Calculated properties

r2SCAN+rVV10 run on SrIn2As2(10-11) slab (space group P6_3/mmc, No. 194) finished: surface energy σ = 0.86 J/m2
r²SCAN run on CaPd4Sb2(111) slab (space group P4_2/mnm, No. 136) finished: surface energy σ = 0.99 J/m2
r²SCAN run on chalcopyrite ZnGeSb2(111) slab (remark: may be polar) finished: surface energy σ = 0.63 J/m2
r²SCAN run on YNiCu(110) slab (space group Pmma, No. 51), spin-paired calculation finished: surface energy σ = 1.35 J/m2
r²SCAN run on pyrochlore Tb2Ti2O7(331) slab finished: surface energy σ = 1.23 J/m2
r²SCAN run on Ca2Au6Ge3(31-40) slab (space group P-62m, No. 189) (remark: perhaps lowered by a distortion) finished: surface energy σ = 0.78 J/m2
r2SCAN+rVV10 run on Bi2SbTe(10-17) slab (space group R-3m, No. 166) finished: surface energy σ = 0.41 J/m2
r2SCAN+rVV10 run on LaCuTeSe (space group P21/c), (11-1) surface finished: surface energy σ = 0.60 J/m2